Simulation summary

[binary-encounter-Bethe (BEB) theory on Hartree-Fock orbitals with an ωB97M-V threshold] gaseous MgHCl, name: chlorohydridomagnesium (remark: not checked against measurements): peak electron-impact total ionization cross section (TICS) = 6.60 Å², electron ionization (EI) cross-section peak energy = 58 eV
[r2SCAN] wurtzite AlN with Mg on 16.7% of the cation sites and Si on 16.7% of the cation sites, (0001) film at -1% biaxial strain, one quasi-random Al32Mg8Si8N48 cell, single domain (remark: the same calculation in r2SCAN+rVV10 missed its lab check): d33,f along the film normal = 3.25 pm/V
[rev-vdW-DF2] NiAs-type vanadium monophosphide (remark: not checked against measurements): ΔHf(298 K) from V(s) and P(s, black), harmonic approximation = -0.848 eV/atom
[RPBE on rescaled PBEsol geometries] cobalt monoaluminide (Pm-3m, no. 221), freestanding 0.8-nm-thick (110)-oriented thin film, 4 atomic planes, ordered array of 8.9 H adatoms per nm² on the upper surface (remark: this method missed its lab check on elements' work functions): work function Φ averaged over both faces = 4.62 eV
[r2SCAN+rVV10 with HSE06 band edges] tellurantimony (antimony tritelluride), As-for-Sb substitution, using elemental reference phases for the atomic chemical potentials (remark: an unsure finite-size correction; not checked against measurements): defect formation enthalpy with the Fermi energy at midgap = 0.45 eV, defect charge state q (EF at midgap) = 0.00 e
[r2SCAN] 4H-carborundum (P63mc, no. 186), O-for-C substitution complexed with O at an interstitial site, 4H polytype, charge 0, on the C site with 4 Si at 1.89 Å, atom: O with 2 Si at 1.62 Å, part of the defect, the higher in binding energy of 2 such: O Bader charge q (ground state) = -1.65 e
[r2SCAN] gold (Fm-3m, no. 225), Ge solute–vacancy exchange jump into a neighboring Au site, 2.92 Å hop along (0, 0.5, 0.5) in fractional coordinates (remark: not checked against measurements): migration barrier = 0.17 eV
[scalar-relativistic MP2] an isolated pair of neutral As and Ru atoms, lowest electronic state found, head-on collision, by centre-of-mass energy (remark: not checked against measurements): apsis of the collision at 3000 eV = 0.453 Å
[r2SCAN+rVV10] nonpolar o-phase (Pbcn) Hf0.5Zr0.5O2 (001) film with 6 layers of metal ions and vacuum on both sides, indexing cell: 5.0 × 5.7 × 5.2 Å, cation order: alternating Hf/Zr planes, H2O coverage: 1 per 28 Å² cell on each face (remark: the same calculation in HSE06 missed its lab check; sensitive to the arrangement of H; the k-mesh can miss a band edge): bulk-referenced ionization potential (average of the two surfaces) = 6.62 eV
[r2SCAN] low-density amorphous structure of InGaZnO4 at 4.75 grams per cubic centimetre, hydroxyl's O at interstitial H (charge +1) (remark: such values missed their lab check; a learned potential made the glass; some sites aren't minima in HSE06; some sites include a lasting rearrangement of the glass): site-averaged magnitude of C_Q for ¹⁷O (32 sites) = 5.88 MHz, smallest magnitude of C_Q = e²qQ/h for ¹⁷O among 32 sites = 3.62 MHz, highest absolute value of C_Q(¹⁷O) across 32 sites = 7.84 MHz, 1σ spread in the magnitude of C_Q(¹⁷O) across 32 sites = 1.09 MHz, mean magnitude of the ¹⁷O quadrupolar coupling constant C_Q over the 4 sites coordinated by 1 Ga and 1 Zn = 6.51 MHz, size of the quadrupole coupling C_Q of ¹⁷O (mean over the 4 sites where it's bonded to 2 In) = 6.73 MHz
[r2SCAN] N-doped asymmetric (10 -6 -4 1)/(8 -6 -2 -9) grain boundary (70°) in hcp Ru, lowest-energy structure located, 1.99 solutes per nm² (remark: not checked against measurements; a lower structure may exist): segregation energy from its most stable site in bulk Ru, mean per solute atom (negative if bound) = -2.11 eV
[r2SCAN+rVV10] (1,5-cyclooctadiene)dimethylplatinum adsorbed on α-cristobalite SiO2(101) with 4.9 single silanols per nm², molecularly adsorbed at 0.61 per nm² (remark: this method missed its lab check): adsorption energy (negative if bound) = -0.95 eV
[ωB97X-D3(BJ)] ligand-exchange pathway from ScBr3 + Al(CH3)2Cl to ScBr2Cl + Al(CH3)2Br in the gas phase: length of the newly formed Sc–Cl bond in the first product = 2.26 Å, Sc–Cl Mayer bond order in the first product (new bond) = 1.11, net atomic charge of Sc in the first product by Hirshfeld partitioning = 0.63 e, Al-Br distance (new bond, second product) = 2.27 Å, MBO(Al–Br) for the new bond in the second product = 1.12, Hirshfeld charge on Al in the second product = 0.55 e
[PBE0-D3(BJ)//ωB97X-D3(BJ)] vapor-phase conversion of HfCl4 to Hf(N(CH3)2)Cl3 by ligand exchange with SiH3N(CH3)2 (byproduct SiH3Cl) (remark: not checked against measurements; the saddle lies below the separated products): enthalpic barrier at 298 K from infinitely separated reactants along the singlet reaction path = 20.2 kJ/mol
[LDA] a 4-layer stack of H-MoTe2 in AbA BcB CaC AcA stacking, sites lettered from the bottom, anions in capitals (remark: not checked against measurements): calculated E_gap = 0.74 eV
[r2SCAN] S substituting for Al at the Σ3 (112)[1-10] symmetric tilt grain boundary in CsCl-type RuAl, 2.29 solute atoms per nm²: minimum S-Ru distance = 2.32 Å, minimum S-Al distance = 2.82 Å, q_Bader(S solute) = -0.65 e, expansion normal to the boundary relative to the clean boundary = 0.00 Å
[HSE06 (relaxed in HSE06)] nitrogen-on-oxygen substitutional defect in amorphous indium-gallium-zinc oxide (In:Ga:Zn molar ratio of 3:2:1), nearest neighbors of the original O atom: Ga (1.87 Å), Zn (2.04 Å), Zn (2.09 Å), In (2.10 Å), EF = EC, vs. ½N2 and ½O2 (remark: a learned potential made the glass; not checked against measurements, and a related check on crystals missed; one site in one model): charged-state formation energy (q = 0) = 5.11 eV, charged-state formation energy (q = -1) = 3.90 eV
[r2SCAN] Ru at the Σ3(111)[1-10] coherent twin boundary in fcc Cu, on Cu sites, solute coverage 6.02 atoms/nm² (remark: the solute's site lies off the boundary plane): minimum Ru-Cu distance = 2.53 Å, q_Bader(Ru solute) = -0.24 e, expansion normal to the boundary relative to the clean boundary = 0.13 Å
[optB86b-vdW on r2SCAN geometries] dititanium nitride (P42/mnm, no. 136), vacancy-mediated migration of Ni, substitutional on the Ti site, paired with V_Ti (remark: the same calculation in r2SCAN missed its lab check): activation energy for diffusion with a frozen-in vacancy concentration = 1.74 eV
[r2SCAN+rVV10] single strontium adatom on suspended monolayer MoS2 (1H polytype) without defects, at the first-order saddle point of the penetration path: distance from the sheet's mid-plane = 0.30 Å, Bader charge of Sr = 1.28 e, Hirshfeld spin population of Sr, N↑ − N↓ = 0.01 μB, N↑ − N↓ = 0 μB, shortest Sr-S distance = 2.63 Å, shortest Sr-Mo distance = 3.02 Å
[DD-RSH-CAM + a hydrogenic model with r2SCAN's band mass] C40 moly disilicide, P at an interstitial site (remark: an unsure finite-size correction; a lower state may be missing; this method missed its lab check): charge-state transition level (0/1-) referenced to the VBM = 0.00 eV, charge-state transition level (0/1-) under the CBM = 0.36 eV
[scalar-relativistic r2SCAN] an isolated pair of neutral Na and Xe atoms, lowest electronic state found, spin-unrestricted: ⟨S²⟩ at 0.2 Å = 0.75, ⟨S²⟩ at 0.25 Å = 0.75, ⟨S²⟩ at 0.3 Å = 0.75, ⟨S²⟩ at 0.4 Å = 3.76, ⟨S²⟩ at 0.45 Å = 3.76, ⟨S²⟩ at 0.5 Å = 3.77
[r2SCAN+rVV10] Ruddlesden-Popper Ba3Ti2O7, (001) film at +2% biaxial strain, space group Fmm2 (remark: not checked against measurements): fractional contribution of oxygen to the valence band edge = 0.98, Ti contribution to the conduction band minimum = 0.86, O contribution to the conduction band minimum = 0.12
[r2SCAN+rVV10] a free-standing (110) film of 6 cation layers cut from tetragonal (P42/nmc) ZrO2, indexed on a 3.6 × 3.6 × 5.2 Å cell, with 2 HCl taken up on each face per 26 Å² cell (remark: the same calculation in HSE06 missed its lab check; it may have no barrier to the lower form; sensitive to the arrangement of H; only metastable; the k-mesh can miss a band edge): bulk-referenced ionization potential (average of the two surfaces) = 8.96 eV